When H_i defect in amorphous In-Si oxide, cation ratio In:Si = 5:1 (average over 8 sites with 1 In around the site) is calculated with hybrid DFT (HSE06) (remark: a learned potential made the glass; not checked against measurements; in r2SCAN it would probably ionise first at some sites), the minimum single-hop migration barrier of H among metal sites, q = -1 is 0.76 eV. We ran HSE06 (relaxed in HSE06) on Cl_O in a-InGaZnO₄ (cooling rate 3 K/ps) (per-site values, averaged) (remark: a learned potential made the glass; not checked against measurements; a lower hop is often missed; one hop doesn't show how mobile it is; the sites that gave a value needn't be typical) and found that its lowest single-hop migration barrier of Cl, charge +1 is 2.18 eV.